cerium molybdenum fluoride (CeMoF6) [Fm-3m] | r2SCAN+U (remark: the magnetic order is undecided) | net magnetic moment μ: 0.00 Bohr magnetons per atom
intermetallic V2Ru [I4/mmm] | r2SCAN+rVV10 | crystal density: 8.58 g/cm3 | energy above the convex hull of competing phases: -10 meV per atom | E_coh: 5.89 eV/atom | total DOS at the Fermi energy: 0.67 per eV per atom